{"formula": "AcCu2GaS4", "sg": "I222", "xc": "r²SCAN shifted to the HSE06 gap", "refractive index at 589 nm (along a)": 2.82, "refractive index at 589 nm (along b)": 2.79, "refractive index at 589 nm (along c)": 2.73}
{"formula": "Rb2Zn(N3)4", "sg": "Pca2_1, No. 29", "xc": "r²SCAN shifted to the HSE06 gap", "refractive index at 589 nm (along a)": 1.60, "refractive index at 589 nm (along b)": 2.04, "refractive index at 589 nm (along c)": 1.76}
{"formula": "CuBeAsO4", "sg": "I-4, No. 82", "xc": "r²SCAN shifted to the HSE06 gap", "refractive index at 589 nm (across c)": 1.93, "refractive index at 589 nm (along c)": 1.83}
{"formula": "Ba2CaCo2O6", "sg": "R-3m", "xc": "r²SCAN+U shifted to the HSE06 gap", "refractive index at 589 nm (across c)": 2.09, "refractive index at 589 nm (along c)": 1.83}
{"formula": "Li3Mg5PbSb3", "sg": "R3m, No. 160", "xc": "r²SCAN+rVV10 shifted to the HSE06 gap", "refractive index at 589 nm (across c)": 4.24, "refractive index at 589 nm (along c)": 3.89}
{"formula": "Na2RhF5", "sg": "Cmcm, No. 63", "xc": "r²SCAN shifted to the HSE06 gap", "refractive index at 589 nm (along a)": 1.78, "refractive index at 589 nm (along b)": 1.48, "refractive index at 589 nm (along c)": 1.51}
{"formula": "C8H2O4Br4", "sg": "C2/m", "xc": "r²SCAN+rVV10 shifted to the HSE06 gap", "refractive index at 589 nm (at 39° from a)": 1.64, "refractive index at 589 nm (at 49° from c)": 1.92, "refractive index at 589 nm (along b)": 2.00}
{"formula": "KLiMnBr4", "sg": "P2_1/m, No. 11", "xc": "r²SCAN+U+rVV10 shifted to the HSE06 gap", "refractive index at 589 nm (along b)": 1.77, "refractive index at 589 nm (at 17° from c)": 1.78, "refractive index at 589 nm (at 29° from a)": 1.82}
{"formula": "holmium pentaphosphide (HoP5)", "sg": "P2_1/m, No. 11", "xc": "r²SCAN shifted to the HSE06 gap", "refractive index at 589 nm (along c)": 3.49, "refractive index at 589 nm (along b)": 3.79, "refractive index at 589 nm (perpendicular to the bc plane)": 3.93}
{"formula": "In2IrO6", "sg": "P4_2/mnm, No. 136", "xc": "r²SCAN shifted to the HSE06 gap", "refractive index at 589 nm (across c)": 2.24, "refractive index at 589 nm (along c)": 2.38}
{"formula": "Ce2Hf2O5S2", "sg": "I4/mmm", "xc": "r²SCAN shifted to the HSE06 gap", "refractive index at 589 nm (across c)": 2.20, "refractive index at 589 nm (along c)": 2.11}
{"formula": "PrCrO3", "sg": "Pnma", "xc": "r²SCAN+U shifted to the HSE06 gap", "refractive index at 589 nm (along a)": 2.20, "refractive index at 589 nm (along b)": 2.18, "refractive index at 589 nm (along c)": 2.21}